DFT results

vdW-DF-C09 run on Y6Te2S in #12, lattice parameters set to In6Te2S values finished: D(E) averaged from about 0.2 eV below to about 0.2 eV above E_F = 1.015 states/eV per atom
r2SCAN+SOC run on HfSi2 in P6222, on the lattice of TiSi2 finished: D(E) averaged from about 0.2 eV below to about 0.2 eV above E_F = 0.294 states/eV per atom
DFT (r2SCAN) run on Zr3Pd2NiAl3 in P-62m, +0.5% uniaxial strain along [11-20] finished: D(E) averaged from about 0.2 eV below to about 0.2 eV above E_F = 0.391 states/eV per atom, energy difference ΔE with respect to the unstrained lattice = 0.138 meV per atom, σ_uniaxial (tensile > 0) = 0.724 GPa
WC run on LiNiC2O6 in R-3 finished: D(E) averaged from about 0.2 eV below to about 0.2 eV above E_F = 0.438 states/eV per atom, spin polarisation near the Fermi level = 100 %, maximum site-projected spin moment = 0.911 μ_B
mTASK run on Hf6RhGa2 in P-62m, on the lattice of Hf6RhSn2 finished: D(E) averaged from about 0.2 eV below to about 0.2 eV above E_F = 0.831 states/eV per atom
MS-B86bl run on Hf2IrSi2 in P4/mbm, +4.5% shear strain between [100] and [001] finished: D(E) averaged from about 0.2 eV below to about 0.2 eV above E_F = 0.403 states/eV per atom
DFT (LDA) run on Pt5AgP in P4/mmm finished: D(E) averaged from about 0.2 eV below to about 0.2 eV above E_F = 0.748 states/eV per atom
DFT (r2SCAN) run on Lu2SiSe in #166 finished: D(E) averaged from about 0.2 eV below to about 0.2 eV above E_F = 0.159 states/eV per atom, average electron speed at the Fermi level = 5.762 10⁵ m/s
DFT (r2SCAN) run on Mg2Au4Y in #139 finished: D(E) averaged from about 0.2 eV below to about 0.2 eV above E_F = 0.420 states/eV per atom
DFT (r2SCAN) run on Rh3Ru4 in #139, lattice parameters set to Ru4Pt3 values finished: D(E) averaged from about 0.2 eV below to about 0.2 eV above E_F = 1.126 states/eV per atom
PBEsol+U run on Zr2OF5 in #139 finished: D(E) averaged from about 0.2 eV below to about 0.2 eV above E_F = 0.466 states/eV per atom
hybrid DFT (HSE06) run on Rh2Mo in #139 finished: D(E) averaged from about 0.2 eV below to about 0.2 eV above E_F = 0.510 states/eV per atom, average electron speed at the Fermi level = 7.453 10⁵ m/s, Hill-averaged shear modulus G_H = 150.6 GPa, isotropic Young's modulus in the Voigt–Reuss–Hill (VRH) scheme = 384.4 GPa, elastic tensor component C11 = 552.4 GPa, elastic tensor component C12 = 130.3 GPa
MVS run on Ag2BaGe2 in #139, under uniaxial strain of +2.4% in the [100] direction, other dimensions fixed finished: D(E) averaged from about 0.2 eV below to about 0.2 eV above E_F = 0.368 states/eV per atom
DFT-PBEsol run on Pt4Ni5 in I4/m finished: D(E) averaged from about 0.2 eV below to about 0.2 eV above E_F = 1.490 states/eV per atom, spin polarisation near the Fermi level = -49.76 %, maximum site-projected spin moment = 0.798 μ_B
rVV10 run on ZnPbSn4N2 in P-6m2 finished: D(E) averaged from about 0.2 eV below to about 0.2 eV above E_F = 0.343 states/eV per atom
DFT-PBEsol run on SnGaIrCa in #36, 0.5 GPa finished: D(E) averaged from about 0.2 eV below to about 0.2 eV above E_F = 0.476 states/eV per atom